DFT results

[DFT (LDA)] tetragonal TaMn4Al8 (I4/mmm) (remark: doubtful: it includes the strain energy of another functional's geometry): formation enthalpy = -0.2 eV/atom